Computed values

tetragonal Ba2NbO6Zr (P4/mmm), -4.5% strain applied along the [001] axis; DFT-LDA; calculated band gap Eg: 0.00 eV
TiAlN2 (P-4m2); BLYP; electronic density of states near the Fermi level (within about 0.2 eV): 0.609 states/eV per atom; ⟨vF⟩: 2.818 10⁵ m/s
tetragonal CuN2Sb (I-42d); PET-MAD-S 1.6 (machine-learned potential); elastic modulus C44: 59.97 GPa; polycrystalline Poisson's ratio ν (Hill average): 0.355; polycrystalline longitudinal elastic wave velocity vl: 5.389 km s⁻¹; speed of sound (shear waves, polycrystal): 2.554 km s⁻¹; Debye temperature from elastic constants: 361.8 K
rhombohedral GeRu4Si3 (R3), +1.2% strain applied along the [0001] axis; GGA-PBEsol; E_strained − E_unstrained: 1.920 meV per atom; uniaxial stress (tension positive): 3.946 GPa